{"compound": "perovskite CaTiO3 with 1 Ti replaced by In and 1 O by F in a supercell of 8 formula units", "system": "most favorable arrangement found, cell and ions relaxed, space group P1, referred to pseudo-cubic axes a ≤ b ≤ c", "method": "PBEsol on r²SCAN+rVV10 geometries", "remark": "not checked against measurements", "average a-axis dynamical effective charge of indium [e]": 4.08, "average Born effective charge of In along the b axis [e]": 4.13, "mean cc component of the Born effective charge tensor of In [e]": 3.38, "average a-axis dynamical effective charge of oxygen [e]": -2.92, "average Born effective charge of O along the b axis [e]": -2.92, "mean cc component of the Born effective charge tensor of O [e]": -2.79}